Simulation summary

Q: What does r²SCAN give for zinc blende AlN with C on 2.08% of the anion sites and O on 2.08% of the anion sites (σ = 0, Al₄₈CN₄₆O supercell) (remark: not checked against measurements)?
A: The a lattice parameter is 4.375 Å.

Q: What does RPBE give for cubic NbN (Fm3̄m) (under a sustained equitriaxial tensile stress of 2 GPa) (remark: in r2SCAN the structure is unstable, or nearly so, even before it's strained)?
A: The unit-cell parameter a is 4.452 Å.
Measurements on NbN (rock-salt, Fm-3m) at ambient pressure find a = 4.419 Å.

Task: estimate the LDA result for Ba-doped polar orthorhombic Hf₀.₅Zr₀.₅O₂ (Pca2₁) with Ba on 6.25% of cation sites and charge-compensating vacancies on 3.12% of O sites ((111) film, 0% epitaxial strain, one Hf₁₅Zr₁₅Ba₂O₆₂ SQS supercell) (remark: not checked against measurements).
Answer: a lattice parameter 5.240 Å, lattice constant b 4.991 Å and c-axis lattice parameter 5.066 Å

Q: What does r2SCAN+rVV10 give for Ge-doped polar orthorhombic Hf₀.₇₅Zr₀.₂₅O₂ (Pca2₁) with Ge on 3.12% of cation sites (cell and ions relaxed to zero stress, single Hf₂₃Zr₈GeO₆₄ SQS cell) (remark: not checked against measurements)?
A: The a lattice parameter is 5.252 Å, the lattice constant b is 5.019 Å and the c-axis lattice parameter is 5.048 Å.

Q: What does HSE06 give for polar orthorhombic (Pca21) ZrO2 with Ge on 6.25% of the cation sites and Sn on 6.25% of the cation sites (stress-free, one quasi-random Zr28Ge2Sn2O64 cell) (remark: not checked against measurements; the polar phase is strongly distorted)?
A: The a lattice parameter is 5.349 Å, the lattice constant b is 5.026 Å and the c-axis lattice parameter is 5.077 Å.

Q: What does r2SCAN+rVV10 give for Dy-doped layered hexagonal AlN (25% of cation sites, layers held flat) (cell and ions relaxed to zero stress, single Al₃₆Dy₁₂N₄₈ SQS cell) (remark: not checked against measurements)?
A: The a lattice parameter is 3.453 Å and the c-axis lattice parameter is 4.490 Å.

Task: estimate the r²SCAN result for Ni2Al3 (P-3m1) (D513 structure).
Answer: unit-cell parameter a 4.002 Å and c-axis lattice parameter 4.860 Å
In experiments on Ni2Al3 (P-3m1), a = 4.036, c = 4.897 Å (D5_13).

Q: What does PBEsol give for perovskite BaZrO₃:Mg,W (1 Mg_Zr + 1 W_Zr per 8 f.u.) (most favorable arrangement found, cell and ions relaxed, space group C2/m, referred to pseudo-cubic axes a ≤ b ≤ c) (remark: not checked against measurements)?
A: The unit cell parameter a is 4.143 Å, the lattice parameter b is 4.143 Å, the c-axis lattice constant is 4.164 Å, the cell volume divided by the number of formula units is 71.49 Å³, the mean interoctahedral B–X–B bond angle is 173.6 degrees and the maximum lattice angle deviation from 90° is 0.1 degrees.